* Sn₂PN₃ (space group P2₁): SG4 (remark: doubtful: it includes the strain energy of another functional's geometry) energy of mixing from SnN2 and SnP2 in the Pa-3 structure 126.2 meV/atom
* Sn₄P₇N (space group R3): r2SCAN (remark: doubtful: the cell and its end members may not have kept one structure) energy of mixing from SnN2 and SnP2 in the Pa-3 structure 58.94 meV/atom